Simulation summary

We ran r2SCAN meta-GGA on a Zn atom (bonded to 4 O; 3.84 Å from the defect) at interstitial H (charge +1; as a hydroxyl; nearest metals Zn at 2.5 Å, Zn at 2.5 Å, In at 2.6 Å, Zn at 2.7 Å and Ga at 3.1 Å) in InGaZnO4 with an amorphous structure (remark: not checked against measurements; a learned potential made the glass; includes a lasting rearrangement of the glass; without the cell's charged background, about 0.2 eV higher per unit of positive charge; with the core hole its sign may differ) and found that its initial-state Zn 1s core-level binding energy shift relative to the Zn average in the defect-free film is -0.10 eV and its initial-state ΔBE(Zn 1s) vs. the same atom without the defect is -0.13 eV.